Simulation summary

We ran HSE06 hybrid DFT on the hydrogen–tellurium complex (H_i–Te_P) in zinc-blende gallium phosphide in F-43m (charge +1, spin 1/2, about Cs symmetry, nucleus: P with 4 Ga at 2.36 to 2.37 Å, 2.36 Å from the atom with the most spin, mean of 2 alike) (remark: this charge is never the stable one; the isotropic part lacks core polarization) and found that its ³¹P A-tensor principal component of least magnitude is 53.6 MHz, its intermediate-magnitude principal value of the ³¹P hyperfine tensor is 55.4 MHz and its largest-magnitude principal value of the ³¹P hyperfine tensor is 87.4 MHz.